Calculated properties

compound  symmetry  system  functional  specific surface energy [J/m²]
(11-20)-oriented MgSnCoF<sub>6</sub> surface  P312, no. 149  film thickness 8.0 Å  HSE06  0.36